Calculated properties

Task: estimate the HSE12 result for BaSrCrTaO6 (F-43m) (at 6 GPa) (remark: not the ground state).
Answer: calculated energy gap 4.37 eV

Task: estimate the r2SCAN result for Sr2CN2BrI (Cm).
Answer: lowest zone-centre optic mode frequency (negative when imaginary) 58.91 1/cm, ε∞ (isotropic average) 3.231 and long-wavelength refractive index n∞ averaged over polarisation directions 1.798

Task: estimate the r2SCAN result for ScBi2S4Br (C2/m).
Answer: electron band mass 0.56 mₑ

Task: estimate the PBEsol result for CsAgO2 (C2/c) (remark: doubtful).
Answer: hole effective mass (harmonic mean over directions) 2.826 mₑ

Task: estimate the PBEsol result for BeMgSn2As4 (I-42m) (remark: without LO-TO splitting).
Answer: highest-frequency Γ mode without LO–TO splitting 505 1/cm

Task: estimate the PBEsol result for Hg4Se3Te (R3m) ((11-20) plane strained biaxially by -1.2%).
Answer: elastic strain energy 1.834 meV atom⁻¹ and mean biaxial stress (tension positive) -0.841 GPa

Q: What does PBEsol give for HfNbV2C4 (Cmmm)?
A: The lowest zone-centre optic mode frequency (negative when imaginary) is -140.7 1/cm.

Q: What does PBEsol give for VWCu2 (Cmmm)?
A: The isotropic Poisson ratio (VRH) is 0.377, the aggregate compressional wave velocity VP is 5.009 km s⁻¹, the polycrystalline shear wave velocity is 2.224 km s⁻¹ and the θD^el is 318.8 K.

Q: What does MACE-MPA-0 (machine-learned potential) give for LaSrSb2As2 (Amm2)?
A: The lowest zone-centre optic mode frequency (negative when imaginary) is -64.25 1/cm.

Q: What does HSE06 give for Ga3NPAs (P3m1) (at 5 GPa)?
A: The mean density of states in a window of roughly ±0.2 eV centred on EF is 0.052 states/eV per atom.

Task: estimate the r2SCAN result for Pb3As4 (P-43m).
Answer: atomic volume 30.4 Å³ per atom

Task: estimate the HSE06 result for SrAs2O6 (P-31m) (remark: doubtful: it includes the strain energy of another functional's geometry).
Answer: E_form -1.83 eV per atom